DFT results

Q: What does r2SCAN on r2SCAN+rVV10 geometries give for a substrate-free HfO₂ film 6 cation layers thick, cut parallel to the (101) plane of the tetragonal P42/nmc crystal (indexed on a 3.6 × 3.6 × 5.2 Å cell, bare, doped with 1 Al for Hf and 1 F for O per 45 Å² cell, dopants in the middle layers) (remark: not checked against measurements; the doped film is only metastable)?
A: The solution energy (taking up corundum and HF and giving off monoclinic HfO2 and H2O) is 0.045 eV per Al and the magnitude of the dopant-induced change in the vacuum potential step across the slab is 0.18 eV.

Q: What does r2SCAN+rVV10 give for a substrate-free ZrO₂ film 6 cation layers thick, cut parallel to the (1̄11) plane of the monoclinic P21/c crystal (bare, doped with 1 Al for Zr and 1 interstitial H per 44 Å² cell, dopants in the second cation layer) (remark: not checked against measurements)?
A: The ΔE_sol(Al) (corundum + H₂O in, monoclinic ZrO₂ out) is 0.860 eV per Al and the doping-induced change in the vacuum level difference (dopant-side surface minus opposite surface) is 0.16 eV.